Calculated properties

formula & symmetry & case & functional & conduction-band effective mass [m_0] \\
\hline
Hf2TiSiO8 & I-4m2 & - & DFT-PBEsol & 1.70 \\
ZnSiO3 & R32 & +3.6% uniaxial strain along [0001] & DFT (LDA) & 0.33 \\
Cs2HgS & Fm-3m, no. 225 & - & DFT-PBEsol & 0.29 \\
NaZnCO3F & P-6m2 & at 2 GPa & DFT (LDA) & 0.43 \\
SnZrS4 & P3m1, no. 156 & - & rVV10 & 0.61 \\
antimonous chloride & - & freestanding sheet & DFT-PBEsol & 0.70 \\
antimony selenide iodide & Pnma, no. 62 & +1% uniaxial strain along [100], other dimensions held & PBE+D3(BJ) & 0.26 \\
BaSrZr2O6 & P4/mmm, no. 123 & - & DFT-r2SCAN & 0.52 \\